compound; space group; case; functional; remark; N(E) within ~0.2 eV of E_F [states/eV per atom]
HfAu2Al(10-10) surface; P63/mmc; film 11.4 angstroms in thickness; DFT-PBEsol; doubtful; 0.502
WIr2Ga; -; (110) thin film, ~10 Å thick, outermost Ga replaced by Al; DFT-HSE06; -; 0.454
TiWNi2Si2; P21/m; (010) surface, 5.4 Å film; DFT (LDA); -; 0.800
Ni5GeAs2; Immm; -; DFT-HSE06; -; 0.388